First-principles data

Formula & Symmetry & Case & Functional & Remark & Result \\
\hline
α-cristobalite SiO$_2$(101) surface with 4.9 single silanol groups per nm² & - & band of the antisymmetric C-H stretch of CH3 bonded to Si (6 modes per cell) at the reacting site after the step O-H* + SiMe3(NMe2) → O-SiMe3* + HNMe2, computational cell 1.6 nm² in area & r2SCAN+rVV10 & such values missed their lab check in r2SCAN+rVV10; the product may have lower forms & harmonic wavenumber of the band's lowest mode 3087 cm-1; harmonic wavenumber of the band's highest mode 3100 cm-1 \\
H$_3$PO$_4$-promoted Si–N hydrolysis of the silicon nitride model cluster Si(NHSiH$_3$)$_2$F-NHSiH$_3$ in water & - & with 3 extra explicit water molecules and 1 M etchant, via an associative route & r2SCAN-D4/SMD//B3LYP-D4 & this method missed its lab check & Gibbs energy of the seventh transition state relative to the separated reactants (Si-N breaks, 25 °C) 32.7 kJ/mol \\
amorphous mixed oxide of indium, gallium and zinc in the atomic proportions 1:3:2 & - & Ga atom (bonded to 4 O; to 5 O without the defect; 2.42 Å from the defect) at an O vacancy (charge +2; the missing O was bonded to 1 In, 2 Ga and 1 Zn; nearest metals In at 2.1 Å, Zn at 2.3 Å, Ga at 2.4 Å, Ga at 2.4 Å and In at 2.8 Å) & HSE06 on r2SCAN geometries & such values missed their lab check; a learned potential made the glass & quadrupole coupling C_Q of ⁷¹Ga -11.8 MHz \\
baddeleyite (zirconia) & - & Mn-on-Zr substitution (MnZr), spin state with total moment 3 μB for defect charge 0 and 4 μB for defect charge -1 & r²SCAN & such barriers missed their lab check, and real ones can be far lower & Marcus capture barrier (electron capture at charge 0) 0.30 eV \\
β-silicon nitride & - & B–C complex (BSi–CSi), net spin moment: 1 μB for charge 0, 0 μB for charge -1, metastable defect configuration for charge -1 & r²SCAN & the pair isn't bound at some charges; such values missed their lab check & effective phonon energy (charge 0, along the 0/-1 configuration coordinate) 61 meV; relaxation energy (charge -1, from the geometry of charge 0) 0.88 eV; Huang Rhys factor (charge -1, from the geometry of charge 0) 12; effective phonon energy (charge -1, along the 0/-1 configuration coordinate) 68 meV; emission width at 0 K (electron capture at charge 0) 0.64 eV \\
one Nb atom on free-standing monolayer 1H-MoS2 with Re in place of one Mo & - & - & rev-vdW-DF2 on r2SCAN+rVV10 geometries & not checked against measurements; assumes that the spin changes freely; a lower state that displaces an atom of the sheet isn't counted & barrier to pass through the sheet from its deepest site 2.84 eV \\
gas-phase dissociative ionization e⁻ + Sc(OH)(OiPr)2 → Sc(OiPr)2 + OH⁺ + 2 e⁻ & - & - & PBE0-D3(BJ)//ωB97X-D3(BJ) & not checked against measurements & thermochemical threshold energy at 0 K 18.17 eV \\
baddeleyite-type hafnium oxide & - & Ba–F complex (BaHf–FO), O site with Hf coordination number 3 and average bond distance 2.08 Å, supercell moment 0 μB for charge +1, 1 μB for charge 0 & HSE & one charge is never the lowest (negative U); the host also self-traps holes; such barriers missed their lab check, and real ones can be far lower & classical capture barrier from the configuration-coordinate curves (hole capture at charge 0) 0.19 eV \\
Mg_6 cluster on a 1T-HfS$_2$ monolayer & - & lowest-energy 2D structure, lying flat & r2SCAN+rVV10 & the flat form isn't level & shortest Mg-Mg distance within the cluster 2.89 Å; shortest distance to a surface S atom 2.46 Å; net Hirshfeld spin moment on the cluster 0.0 μB; adhesion energy against the free cluster frozen in this shape (positive if bound) 6.14 eV \\
MgZnO2 & Pmc21 & interstitial Co, an ordered alloy & HSE & a lower state may be missing; less sure for a partly filled d or f shell; the host's gap may be too narrow; this method missed its lab check & transition level above valence band (+2/+1) 2.84 eV; transition level below conduction band (+2/+1) 1.03 eV \\
amorphous mixed oxide of indium, gallium and zinc in the atomic proportions 3:1:1 & - & O atom (bonded to 4 In; 2.99 Å from the defect) at an O vacancy holding one H (charge +1; as H on metal; the missing O was bonded to 3 In and 1 Zn; nearest metals In at 2.1 Å, In at 2.2 Å, Zn at 2.2 Å, In at 2.4 Å and Ga at 2.9 Å) & r²SCAN & not checked against measurements; a learned potential made the glass; without the cell's charged background, about 0.2 eV higher per unit of positive charge; with the core hole its sign may differ & initial-state O 1s binding-energy shift (relative to its element's mean in the defect-free film) 0.29 eV; initial-state O 1s binding-energy shift (relative to the same atom without the defect) 0.00 eV \\
TiCpCl3 adsorbed on Al-terminated Al3Ti(110) precovered with 8.6 Cl per nm² & - & slab area 1.4 × 10⁻¹⁴ cm² per cell & rev-vdW-DF2 & the surface itself rearranges; an adsorbed state may be short-lived; may include a further rebuilding of the surface; the layer is metastable & net Bader charge on the adsorbate -0.03 e; work function change on adsorption -0.55 eV; highest harmonic wavenumber of the adsorbate 3164 cm-1 \\